formula  symmetry  system  theory  density of states N(E) averaged over approximately EF ± 0.2 eV [states/eV per atom]
Cu2PdSn (010)  P2_1/m  6.6 Å thick  PBEsol  0.465
rutile WO2  P42/mnm  (001) surface, 6.7 Å film  LDA  0.181
NbRu2Al  Fm-3m  -  r2SCAN  0.039
4H-Ag  P63/mmc  (0001) surface, 16.3 Å film  PBE  0.296